crystal & symmetry & case & experiment & theory & result \\
\hline
HfSn2Se6 & R-3 & P substituting for Se, 1 in 24 & - & r2SCAN+D3(BJ) & unit cell dimension a 6.641 Å; lattice parameter c 18.44 Å; mean dopant-site bond length (CN = 3) 2.606 Å; per-atom volume change ΔV/V0 -1.279 % \\
zinc-blende MgSe & - & - & - & DFT-PBEsol & unit cell dimension a 5.937 Å \\
tetragonal BaTiO3 & P4mm & - & a = 4.01 Å & hybrid DFT (HSE06) & unit cell dimension a 3.957 Å; lattice parameter c 4.109 Å \\
ordered Ge0.3125Si0.6875 & Cm & Pb_Si (site 11 of 11), 1/22 substitution & - & DFT (r2SCAN) & unit cell dimension a 25.69 Å; b-axis lattice constant 3.928 Å; lattice parameter c 6.803 Å; mean dopant-site bond length (CN = 4) 2.577 Å; per-atom volume change ΔV/V0 2.404 % \\
Cr3Si & Pm-3n & Sb_Cr, 1/24 substitution & - & DFT (r2SCAN) & unit cell dimension a 4.524 Å; mean dopant-site bond length (CN = 14) 2.695 Å; per-atom volume change ΔV/V0 2.993 % \\
ordered Hf0.5Zr0.5N & Pmmn & Na_Hf, 1/8 substitution & - & DFT (r2SCAN) & unit cell dimension a 3.167 Å; b-axis lattice constant 5.468 Å; lattice parameter c 5.479 Å; mean dopant-site bond length (CN = 6) 2.361 Å; per-atom volume change ΔV/V0 0.204 % \\
Co4NiCu2 & R3m & Ir_Co (next to 6 Co, 3 Cu and 3 Ni), with 6.25% iridium & - & DFT (r2SCAN) & unit cell dimension a 2.484 Å; lattice parameter c 43.70 Å; mean dopant-site bond length (CN = 12) 2.527 Å; per-atom volume change ΔV/V0 1.573 % \\
Sc2C & P-3m1 & Li_Sc, 1/18 substitution & - & DFT (r2SCAN) & unit cell dimension a 3.319 Å; lattice parameter c 5.665 Å; mean dopant-site bond length (CN = 3) 2.293 Å; per-atom volume change ΔV/V0 -0.161 % \\